An O atom (bonded to 1 In and 2 Ga; 3.29 Å from the defect) at an O vacancy (charge +2; the missing O was bonded to 1 In, 1 Ga and 1 Zn; nearest metals Zn at 1.9 Å, In at 2.2 Å, Zn at 2.5 Å, Ga at 3.1 Å and Zn at 3.4 Å) in a-InGaZnO4 (cooling rate 270 K/ps) was studied in HSE06 on r2SCAN geometries (remark: such values missed their lab check; a learned potential made the glass; includes a lasting rearrangement of the glass; the sign means little, as η is near 1), where its ¹⁷O quadrupole coupling constant (C_Q) equals 4.74 MHz.

An O atom (bonded to 1 Ga and 3 Zn at 1.87 to 2.07 Å) in a-In–Ga–Zn–O with cation ratio In:Ga:Zn = 1:1:4 (undefected host, quenched structure no. 6) was studied in DFT-r2SCAN (remark: such values missed their lab check; a learned potential made the glass), where its ¹⁷O quadrupole coupling constant (C_Q) equals -2.65 MHz and its EFG asymmetry parameter η equals 0.48.

Within LAK on r2SCAN geometries, an O atom (bonded to 4 In; 3.20 Å from the defect) at an O vacancy holding one H (charge +1; as H on metal; the missing O was bonded to 2 In and 1 Zn; nearest metals Zn at 1.8 Å, In at 2.1 Å, In at 2.6 Å, In at 3.7 Å and Zn at 3.8 Å) in amorphous In-Zn oxide (In:Zn = 2:1) (remark: such values missed their lab check; a learned potential made the glass; includes a lasting rearrangement of the glass) is found to have a ¹⁷O quadrupole coupling constant (C_Q) of 1.54 MHz.

An O atom (neighbours Ga at 1.84 Å (which has 4 O), Zn at 2.04 Å (5 O), Zn at 2.17 Å (4 O), In at 2.22 Å (4 O); 2.71 Å from the defect) at an O vacancy (charge 0; the missing O was bonded to 2 In and 2 Zn; nearest metals In at 1.6 Å, In at 1.8 Å, Zn at 2.3 Å, Zn at 2.5 Å and Zn at 3.2 Å) in a-In–Ga–Zn–O with cation ratio In:Ga:Zn = 3:1:1 was studied in HSE06 on r2SCAN geometries (remark: such values missed their lab check; a learned potential made the glass; includes a lasting rearrangement of the glass), where its ¹⁷O quadrupole coupling constant (C_Q) equals -4.97 MHz and its EFG asymmetry parameter η equals 0.73.